Within SevenNet-l3i5 (machine-learned potential), Nb3Hf5C8 (P4mm) (remark: without LO-TO splitting) is found to have a maximum zone-center phonon frequency (no LO-TO splitting) of 658 cm⁻¹.

Within PBE, PdCuSn8 (C222) (remark: without LO-TO splitting) is found to have a maximum zone-center phonon frequency (no LO-TO splitting) of 153 cm⁻¹.

Within MACE-MPA-0 (machine-learned potential), Hf2ZrO6 (C222) (in the unit cell of GeHf2O6) (remark: without LO-TO splitting) is found to have a maximum zone-center phonon frequency (no LO-TO splitting) of 992 cm⁻¹.

Within PET-MAD-S 1.6 (machine-learned potential), NbSi2CGe2 (P3m1) (remark: without LO-TO splitting) is found to have a maximum zone-center phonon frequency (no LO-TO splitting) of 754 cm⁻¹.

GaAlAsSb (P3m1) (+0.8% biaxial strain in the (0001) plane) was studied in PET-OMat-S (machine-learned potential) (remark: without LO-TO splitting), where its maximum zone-center phonon frequency (no LO-TO splitting) equals 305 cm⁻¹.

GeSi4C5 (R3m) was studied in PET-OMat-S (machine-learned potential) (remark: without LO-TO splitting), where its maximum zone-center phonon frequency (no LO-TO splitting) equals 904 cm⁻¹.

Cu2O (Pn-3m) ([001] axis strained uniaxially by -1.5%) was studied in rigid-ion Morse (force field) (remark: without LO-TO splitting), where its maximum zone-center phonon frequency (no LO-TO splitting) equals 709 cm⁻¹. Experimentally, unstrained Cu2O (Pn-3m) has a highest zone-centre phonon of 79 meV, or 637 cm⁻¹ (Γ4- (Γ15-) mode).

TaNb2P3 (Cm) was studied in MACE-MPA-0+D3(BJ) (machine-learned potential) (remark: without LO-TO splitting), where its maximum zone-center phonon frequency (no LO-TO splitting) equals 346 cm⁻¹.

Within r2SCAN, La2Si2O7 (P21/m) (remark: without LO-TO splitting) is found to have a maximum zone-center phonon frequency (no LO-TO splitting) of 1026 cm⁻¹.

Zn4Mg2Se3Te3 (P3m1) was studied in MACE-MPA-0+D3(BJ) (machine-learned potential) (remark: without LO-TO splitting), where its maximum zone-center phonon frequency (no LO-TO splitting) equals 315 cm⁻¹.

RbK5S6 (Amm2) (biaxial ε_∥ = -4.5%, (100) plane) was studied in PBE (remark: without LO-TO splitting), where its maximum zone-center phonon frequency (no LO-TO splitting) equals 477 cm⁻¹.

ScTlTe2 (R-3m) was studied in PBEsol (remark: without LO-TO splitting), where its maximum zone-center phonon frequency (no LO-TO splitting) equals 236 cm⁻¹.